adsorbed CH₂CHCCH on Mo(110) by r²SCAN+rVV10//rev-vdW-DF2 (remark: the same calculation in rev-vdW-DF2 missed its lab check on binding energies) → free energy of adsorption with harmonic vibrational contributions at 200 °C and 10 Pa -3.93 eV, free energy of adsorption with harmonic vibrational contributions at 300 °C and 10 Pa -3.62 eV, free energy of adsorption with harmonic vibrational contributions at 400 °C and 10 Pa -3.32 eV